Compound	Space group	Theory	Result
Ag6AtCl5	C2/m	r2SCAN meta-GGA	mean Bader basin volume (Ag) 19.9 Å³; mean Bader basin volume (At) 35.7 Å³; mean Bader basin volume (Cl) 24.1 Å³
FePd2Cu2	C2/m	r2SCAN meta-GGA	mean Bader basin volume (Fe) 10.8 Å³; mean Bader basin volume (Pd) 15.9 Å³; mean Bader basin volume (Cu) 11.6 Å³
intermetallic Mn2Fe	Cmcm	r2SCAN meta-GGA	mean Bader basin volume (Mn) 13.6 Å³; mean Bader basin volume (Fe) 13.5 Å³
LiIrTl2H6	P-3m1	r2SCAN meta-GGA	mean Bader basin volume (Li) 3.5 Å³; mean Bader basin volume (Ir) 19.0 Å³; mean Bader basin volume (Tl) 30.7 Å³; mean Bader basin volume (H) 8.3 Å³
PdSeBr3	C2/c	r2SCAN+rVV10	mean Bader basin volume (Pd) 19.6 Å³; mean Bader basin volume (Se) 23.7 Å³; mean Bader basin volume (Br) 35.1 Å³
Ti5SiSb3	P63/mcm	r2SCAN meta-GGA	mean Bader basin volume (Ti) 11.6 Å³; mean Bader basin volume (Si) 19.2 Å³; mean Bader basin volume (Sb) 27.2 Å³
Nb5B2S2	Cmce	r2SCAN meta-GGA	mean Bader basin volume (Nb) 13.5 Å³; mean Bader basin volume (B) 11.0 Å³; mean Bader basin volume (S) 17.9 Å³
intermetallic YAg2Zn5	Immm	r2SCAN meta-GGA	mean Bader basin volume (Y) 16.8 Å³; mean Bader basin volume (Ag) 21.7 Å³; mean Bader basin volume (Zn) 16.2 Å³
Ni2RuPt	P4/mmm	r2SCAN meta-GGA	mean Bader basin volume (Ni) 10.0 Å³; mean Bader basin volume (Ru) 13.9 Å³; mean Bader basin volume (Pt) 15.9 Å³
platinum rhodium selenide (PtRhSe4)	C2/m	r2SCAN+rVV10	mean Bader basin volume (Pt) 17.8 Å³; mean Bader basin volume (Rh) 15.5 Å³; mean Bader basin volume (Se) 21.6 Å³
intermetallic Mg3HfNi4	P4/mmm	r2SCAN meta-GGA	mean Bader basin volume (Mg) 5.6 Å³; mean Bader basin volume (Hf) 13.4 Å³; mean Bader basin volume (Ni) 21.5 Å³
strontium gallium silicide (Sr3Ga2Si)	Pnma	r2SCAN meta-GGA	mean Bader basin volume (Sr) 23.4 Å³; mean Bader basin volume (Ga) 40.8 Å³; mean Bader basin volume (Si) 30.9 Å³
potassium sodium gallium iodide (KNa2GaI4)	P2/m	r2SCAN+rVV10	mean Bader basin volume (K) 21.5 Å³; mean Bader basin volume (Na) 10.4 Å³; mean Bader basin volume (Ga) 26.0 Å³; mean Bader basin volume (I) 54.6 Å³
rubidium strontium cadmium fluoride (Rb4SrCd3F12)	Im-3m	r2SCAN meta-GGA	mean Bader basin volume (Rb) 26.8 Å³; mean Bader basin volume (Sr) 15.7 Å³; mean Bader basin volume (Cd) 13.9 Å³; mean Bader basin volume (F) 16.5 Å³
manganese niobium telluride (MnNbTe5)	P21/m	r2SCAN+rVV10	mean Bader basin volume (Mn) 12.6 Å³; mean Bader basin volume (Nb) 14.9 Å³; mean Bader basin volume (Te) 33.5 Å³
copper magnesium vanadium oxide (CuMg30VO32)	Pmmm	r2SCAN+U	mean Bader basin volume (Cu) 10.4 Å³; mean Bader basin volume (Mg) 4.5 Å³; mean Bader basin volume (V) 7.8 Å³; mean Bader basin volume (O) 13.9 Å³